DFT results

[1-10]-axis Σ11 (332) symmetric tilt CSL boundary with fluorine solute atoms in body-centred cubic molybdenum, solute coverage 1.07 atoms/nm² | r²SCAN (remark: this method missed its lab check) | lowest segregation energy E$_{seg}$,min with respect to the most stable solute site in bulk Mo (negative if bound): -2.44 eV